Simulation summary

1. monoclinic Ga<sub>2</sub>O<sub>3</sub>, Sr<sub>Ga</sub> defect, charge 0, spin 1/2, on the Ga site with 6 O at a mean 2.00 Å, about C1 symmetry, nucleus: Ga with 6 O at 1.93 to 2.06 Å, 4.1 Å from the atom with the most spin: HSE06 (remark: a lower, rearranged state exists; the isotropic part lacks core polarization) isotropic ⁶⁹Ga hyperfine coupling a -28.9 MHz, axial ⁶⁹Ga hyperfine coupling b (A∥ = a + 2b) 2.00 MHz
2. wurtzite GaN, Mo<sub>Ga</sub> defect, charge +2, spin 1/2, about Cs symmetry, nucleus: Ga with 4 N at 1.93 to 2.03 Å, 3.26 Å from the atom with the most spin, mean of 2 alike: HSE06 (remark: the isotropic part lacks core polarization) isotropic ⁶⁹Ga hyperfine coupling a 53.5 MHz, axial ⁶⁹Ga hyperfine coupling b (A∥ = a + 2b) 4.71 MHz